Simulation summary

r2SCAN+D3(BJ) gives SnGe (Pmna) a computed electronic band gap of 0.00 eV.

DFT-r2SCAN predicts that Zn4YBa (Immm, orthorhombic) has a computed electronic band gap of 0.00 eV.